Calculated properties

Q: What does DFT (r2SCAN) give for YPt₂Cu₂ (I4/mmm, no. 139)?
A: The resistivity times mean free path along worst axis is 22.5 ×10⁻¹⁶ Ω m².

Q: What does r2SCAN+rVV10 give for AgInAlSe₄ (I4̄, no. 82)?
A: The resistivity times mean free path along worst axis is 30.4 ×10⁻¹⁶ Ω m² and the spin polarisation of current is -25 %.